{"compound": "ordered ScAl₀.₅In₁.₅Se₃", "space_group": "#8", "method": "BEEF-vdW", "remark": "doubtful: the cells may differ in a second way, such as a distortion that only some of them made, so their differences needn't come from the stated change", "alloy formation enthalpy from the R3m parent compounds ScInSe₂ and AlInSe₂ [meV per atom]": 17.06}